Computed values

Crystal  Symmetry  Theory  Remark  net magnetic moment μ [μ_B/atom]
Co2Sr3O5Cl2  Ccce  r2SCAN+U+rVV10  -  0.00
TcLaO2N  P2_12_12_1  r2SCAN meta-GGA  -  0.00
AuKSe  P-6m2  r2SCAN+rVV10  -  0.00
HfNi2Si4  Cmcm  r2SCAN meta-GGA  -  0.00
Cu2Hg(CN)4  P1  r2SCAN+rVV10  -  0.00
AgCuSc  P4/nmm  r2SCAN meta-GGA  -  0.00
zincblende InN  -  r2SCAN meta-GGA  -  0.00
Sr4CuO5  Cmcm  r2SCAN meta-GGA  -  0.00
RhNiLa2O6  P2_1/c  r2SCAN+U  -  0.00
MgAl2H8  P2  vdW-DF-cx  -  0.00
Mg3Sb2  P4_2/nmc  r2SCAN+rVV10  -  0.00
Be2Pt3Te2  R-3m  rev-vdW-DF2  -  0.00
Fe2OI4  C2/m  r2SCAN+rVV10  -  0.00
TiTeI  P-3m1  rev-vdW-DF2  the magnetic order is undecided  0.30
PdKRbSb2  Cmcm  r2SCAN+rVV10  -  0.00
Th3PaO8  Pm-3m  r2SCAN meta-GGA  the magnetic order is undecided  0.08
Be4TaC3  P3m1  r2SCAN meta-GGA  the magnetic order is undecided  0.04
Sn2In4AuAg2  P-3m1  r2SCAN meta-GGA  -  0.00
V3Te2  I4/mmm  r2SCAN meta-GGA  the magnetic order is undecided  0.32
NiCuKF6  P4_2/mmc  r2SCAN+U  -  0.00
CdYCsTe3  R3m  r2SCAN meta-GGA  -  0.00
WK3N3  Cmcm  r2SCAN meta-GGA  -  0.00
CuAgO2  Pmmm  DFT (PBE)  -  0.00
Mn6LiSb6  P-62m  r2SCAN meta-GGA  -  1.77
B12O17Cl2  C2  r2SCAN+rVV10  -  0.00
ZrBeYN3  Cmcm  r2SCAN meta-GGA  -  0.00
CuAu-I-type RhMn  -  DFT (PBE)  -  0.00
Mo6YbS8  P-1  r2SCAN meta-GGA  -  0.00
Ni12GeSi6  R-3m  DFT (PBE)  -  0.00
Pt3Rb2Se4  Fmmm  r2SCAN meta-GGA  -  0.00
Ta3WC3  P4/mmm  r2SCAN meta-GGA  -  0.00
CoFeO5As  C2/c  r2SCAN+U  -  0.00